MACE-MPA-0 (machine-learned potential) run on TiAg2Al (Fm-3m) finished: lowest optical phonon at the zone centre (negative if imaginary) = 105.6 cm⁻¹
hybrid DFT (HSE06) run on NbNi2Cu (P4/mmm) finished: lowest optical phonon at the zone centre (negative if imaginary) = -85.08 cm⁻¹